Simulation summary

Calculations on a free-standing (100) film of 6 cation layers cut from antipolar orthorhombic (Pbca) HfO2 (indexed on a 10.0 × 5.2 × 5.0 Å cell, with 2 × (O replaced by NH) on each face per 26 Å² cell) with LDA on r2SCAN+rVV10 geometries (remark: not checked against measurements; sensitive to the arrangement of H) yield a size of the vacuum-level shift from one face to the other of 0.00 eV.